Calculations on BaSn2P2 [R-3m] with r2SCAN+rVV10 yield an average volume per atom of 27.4 Å³/atom. Calculations on V16CoSi7O56 [R-3] with DFT (r2SCAN) yield a highest magnetic moment on any atom of 0.74 Bohr magnetons, a μ_0M of 0.01 T and an energy of the lowest non-ferromagnetic order relative to the ferromagnetic state of 356 meV per magnetic atom. Calculations on the hafnium titanium silicide Hf2TiSi2 [P4/mbm] with DFT-PBEsol yield a density ρ of 9.12 g/cm3, an energy relative to competing phases of 41 meV/atom and a DOS at the Fermi level of 0.84 per eV per atom. With DFT (r2SCAN), we obtain for m = 4 monophosphate tungsten bronze W2O8P (remark: with most of the surface rearranged) an equilibrium crystal shape (ECS) elongation of 1.01, a degree of flatness of the equilibrium particle shape of 1.105, an area fraction of the dominant facet family in the Wulff shape of 28 %, a mean surface energy of the equilibrium morphology of 1.13 J m⁻², a formation energy ΔE_f for a 5 nm crystallite of -2.220 eV atom⁻¹ and a sphericity of the equilibrium crystal shape of 0.95.